Simulation summary

RPBE at r2SCAN's lattice predicts that fluorine replacing oxygen complexed with phosphorus replacing silicon in low quartz (silicon dioxide) (charge 0, C1 symmetry, local vibrational mode: the highest of 3, mostly of atoms other than the defect's P and F, in a phonon gap) (remark: its lab check passed, but had no case like this) has a harmonic wavenumber of 922 cm⁻¹. HSE06 at r2SCAN's lattice predicts that carbon replacing oxygen complexed with zirconium replacing hafnium in monoclinic hafnia (charge +3, at a 3-fold site of O, C1 symmetry, local vibrational mode: the highest of 2) (remark: its lab check passed, but had no case like this) has a harmonic wavenumber of 1083 cm⁻¹. GGA-PBEsol gives the band of the antisymmetric B-H stretch of BH2 bonded to Si (one mode per cell) at the reacting site after the step BH3(g) → BH2* + H* (at two bonded surface atoms (bare Si and bare Si)) on otherwise H-passivated (110) surface of Si (A_cell = 1.3 nm²) (remark: the product may have lower forms) a harmonic wavenumber of 2596 cm⁻¹. r²SCAN gives carbon replacing oxygen complexed with a hydrogen interstitial defect in cubic indium(III) oxide (charge +1, C1 symmetry, local vibrational mode: the 6th highest of 6, in a phonon gap) (remark: its lab check passed, but had no case like this; may lie within the host's longitudinal optical band) a harmonic wavenumber of 275 cm⁻¹ and an ω_harm (¹²C → ¹³C at the defect's C) of 273 cm⁻¹.